First-principles data

Task: estimate the DFT (PBEsol) result for SnSiC2 (R3m) (+2.4% biaxial strain in the (0001) plane).
Answer: calculated smallest direct gap 2.114 eV

Q: What does DFT (PBE) give for Ti2NbVSi4 (Pmmm, No. 47)?
A: The volume is 14.5 Å³/atom.

Task: estimate the DFT (PBE) result for FePt2Ni9 (P4/mmm, No. 123) (uniaxial strain ε = -1% along [001]).
Answer: density of states within about 0.4 eV of the Fermi level 1.273 states/eV per atom, spin polarisation near the Fermi level -54.51 %, largest spin moment on one atom 2.900 μB, energy relative to the unstrained cell 0.617 meV/atom and uniaxial stress, positive in tension -1.511 GPa

Q: What does DFT (PBEsol) give for LaNbSe4 (P-4m2, No. 115) (fixed YNbSe4 cell) (remark: doubtful)?
A: The density of states within about 0.2 eV of the Fermi level is 0.323 states/eV per atom.

Task: estimate the DFT (PBEsol) result for NbMnPb (P-62m).
Answer: magnetic moment 0.94 μB/atom

Task: estimate the PBE+U result for Y2SbVO7 (Imma, No. 74).
Answer: lattice constant a 7.260 Å, lattice constant b 7.379 Å and lattice constant c 10.30 Å

Q: What does r²SCAN+rVV10 give for SnMoTe4 (P2/m, No. 10)?
A: The lattice constant a is 6.246 Å, the lattice constant b is 3.725 Å, the lattice constant c is 7.508 Å, the density is 6.915 g/cm³, the mean distance to the nearest neighbour is 2.763 Å and the β of the conventional cell is 94.71 °.

Task: estimate the DFT-LDA result for Cs2AuInBr6 (Pmn2_1, No. 31) (remark: doubtful: it includes the strain energy of another functional's geometry).
Answer: formation energy -1.24 eV/atom

Task: estimate the PBE+D3(BJ) result for SnHfS4 (P-3m1, No. 164).
Answer: volume 22.0 Å³/atom

Task: estimate the DFT (PBEsol) result for ZrTiO4 (P2_1/m, No. 11) (at 15 GPa).
Answer: volume 9.9 Å³/atom

Q: What does DFT (PBEsol) give for wurtzite GaN (P6_3mc, No. 186) ((0001) biaxial strain, ε = -0.5%)?
A: The energy relative to the unstrained cell is 0.822 meV/atom and the mean in-plane stress, positive in tension is -2.188 GPa.

Task: estimate the r2SCAN meta-GGA result for Se (C2/m, No. 12) (at 6 GPa) (remark: doubtful).
Answer: density of states within about 0.2 eV of the Fermi level 0.094 states/eV per atom